DFT results

| formula | system | theory | remark | mean optical permittivity |
|---|---|---|---|---|
| polar orthorhombic (Pca21) HfO2 with Gd on 12.5% of the cation sites and compensating vacancies on 3.12% of the O sites | stress-free, one quasi-random Hf28Gd4O62 cell | LDA | not checked against measurements | 5.03 |
| t-phase ZrO$_{2}$ (P42/nmc) with 6.25% In (cation-site basis) and 1.56% compensating O vacancies (O-site basis) | in-plane lattice fixed to the polar phase's (001) plane at -2% biaxial strain, most stable orientation of this phase, one Zr$_{30}$In$_{2}$O$_{63}$ special quasirandom structure | r2SCAN | not checked against measurements | 5.05 |
| Hf$_{0.5}$Zr$_{0.5}$O$_{2}$ with the monoclinic P21/c structure, Zn acceptors on 6.25% of the cation sublattice, O-site vacancies (3.12%) providing charge compensation | 0 GPa, Hf$_{15}$Zr$_{15}$Zn$_{2}$O$_{62}$ quasirandom supercell, single configuration | r2SCAN | not checked against measurements | 4.61 |
| Hf$_{0.5}$Zr$_{0.5}$O$_{2}$ with the monoclinic P21/c structure and 18.8% cationic substitution by Ti | 0 GPa, Hf$_{13}$Zr$_{13}$Ti$_{6}$O$_{64}$ quasirandom supercell, single configuration | HSE06 | not checked against measurements | 4.61 |
| Pca2₁ HfO$_{2}$ with Y on 3.12% and Ta on 3.12% of the cation sites | 0 GPa, Hf$_{30}$YTaO$_{64}$ quasirandom supercell, single configuration | PBEsol | not checked against measurements | 5.15 |
| tetragonal (P42/nmc) ZrO2 with La on 6.25% of the cation sites, Ti on 3.12% of the cation sites and compensating vacancies on 1.56% of the O sites | stress-free, one quasi-random Zr29La2TiO63 cell | r2SCAN | not checked against measurements; the tetragonal cell is distorted, and is tetragonal only on average | 5.05 |
| tetragonal (P42/nmc) Hf$_{0.25}$Zr$_{0.75}$O$_{2}$ doped with 6.25 at.% Ce (cation basis) | 0 GPa, Zr$_{23}$Hf$_{7}$Ce$_{2}$O$_{64}$ quasirandom supercell, single configuration | HSE06 | not checked against measurements | 4.74 |
| HfO$_{2}$:Al,P (6.25 and 6.25 cat%, respectively) in the monoclinic P21/c phase | 0 GPa, Hf$_{28}$Al$_{2}$P$_{2}$O$_{64}$ quasirandom supercell, single configuration | r2SCAN | not checked against measurements | 4.33 |
| P42/nmc tetragonal Hf$_{0.5}$Zr$_{0.5}$O$_{2}$:N (9.38% of anion sites) with charge-compensating V_O (4.69% of O sites) | 0 GPa, Hf$_{16}$Zr$_{16}$O$_{55}$N$_{6}$ quasirandom supercell, single configuration | r2SCAN | not checked against measurements | 5.19 |
| monoclinic (P21/c) HfO2 with La on 6.25% of the cation sites, Gd on 6.25% of the cation sites and compensating vacancies on 3.12% of the O sites | stress-free, one quasi-random Hf28La2Gd2O62 cell | r2SCAN | not checked against measurements | 4.50 |
| Ba+Ta co-substituted ZrO$_{2}$ with the tetragonal P42/nmc structure (cation-site fractions: 3.12% Ba, 6.25% Ta) | 0 GPa, Zr$_{29}$Ta$_{2}$BaO$_{64}$ quasirandom supercell, single configuration | r2SCAN+rVV10 | not checked against measurements | 5.09 |
| tetragonal (P42/nmc) HfO2 with Zr on 75% of the cation sites, with the dopants filling adjacent cation planes in turn, normal to the polar phase's b axis | stress-free, Zr24Hf8O64 cell | HSE06 | not checked against measurements | 4.67 |
| t-phase (P42/nmc) HfO$_{2}$ with Sn dopants on 6.25% of cation sites and non-charge-compensating vacancies on 1.56% of O sites | 0 GPa, Hf$_{30}$Sn$_{2}$O$_{63}$ quasirandom supercell, single configuration | r2SCAN | not checked against measurements; the tetragonal cell is distorted, and is tetragonal only on average | 4.77 |
| monoclinic (P21/c) ZrO2 with Sr on 3.12% of the cation sites and W on 3.12% of the cation sites | stress-free, one quasi-random Zr30SrWO64 cell | LDA | not checked against measurements | 5.36 |
| Hf$_{0.5}$Zr$_{0.5}$O$_{2}$ with the monoclinic P21/c structure, Mn acceptors on 3.12% of the cation sublattice, O-site vacancies (1.56%) providing charge compensation | 0 GPa, Zr$_{16}$Hf$_{15}$MnO$_{63}$ quasirandom supercell, single configuration | HSE06 | not checked against measurements | 4.36 |
| polar orthorhombic (Pca21) Hf$_{0.5}$Zr$_{0.5}$O$_{2}$ with Ti on 6.25% of the cation sites | 0 GPa, Hf$_{15}$Zr$_{15}$Ti$_{2}$O$_{64}$ quasirandom supercell, single configuration | r2SCAN+rVV10 | not checked against measurements | 5.02 |
| monoclinic (P21/c) Hf0.5Zr0.5O2 with Al on 3.12% of the cation sites and F on 1.56% of the anion sites | stress-free, one quasi-random Zr16Hf15AlO63F cell | HSE06 | not checked against measurements | 4.33 |
| tetragonal (P42/nmc) HfO$_{2}$ doped with 12.5 at.% Sn (cation basis) | 0 GPa, Hf$_{28}$Sn$_{4}$O$_{64}$ quasirandom supercell, single configuration | HSE06 | not checked against measurements; the tetragonal cell is distorted, and is tetragonal only on average | 4.37 |
| Pca2₁ ZrO$_{2}$ with Ga on 3.12% and Nb on 3.12% of the cation sites | 0 GPa, Zr$_{30}$GaNbO$_{64}$ quasirandom supercell, single configuration | r2SCAN | not checked against measurements | 5.06 |
| P21/c HfO$_{2}$ co-doped with 12.5% La and 6.25% Ge on the cation sublattice, charge-compensated by vacancies on 3.12% of O sites | 0 GPa, Hf$_{26}$La$_{4}$Ge$_{2}$O$_{62}$ quasirandom supercell, single configuration | r2SCAN+rVV10 | not checked against measurements; the monoclinic phase is strongly distorted | 4.52 |
| tetragonal (P42/nmc) HfO$_{2}$ doped with 18.8 at.% Sn (cation basis) | 0 GPa, Hf$_{26}$Sn$_{6}$O$_{64}$ quasirandom supercell, single configuration | r2SCAN+rVV10 | not checked against measurements; the tetragonal cell is distorted, and is tetragonal only on average | 4.65 |
| P42/nmc HfO$_{2}$ containing 3.12 cation% Y, 3.12 cation% Sc and compensating vacancies on 1.56% of O sites | 0 GPa, Hf$_{30}$YScO$_{63}$ quasirandom supercell, single configuration | HSE06 | not checked against measurements; the tetragonal cell is distorted, and is tetragonal only on average | 4.36 |
| layered Al-doped Pca2₁ HfO$_{2}$, Al on 12.5% of cation sites filling adjacent cation planes ⊥ b in turn, with compensating vacancies on 3.12% of O sites | Hf$_{28}$Al$_{4}$O$_{62}$ supercell, zero stress | PBEsol | not checked against measurements | 4.90 |
| polar orthorhombic (Pca21) ZrO2 with Se on 6.25% of the anion sites | Zr$_{32}$O$_{60}$Se$_{4}$ supercell, zero stress | r2SCAN | not checked against measurements | 5.62 |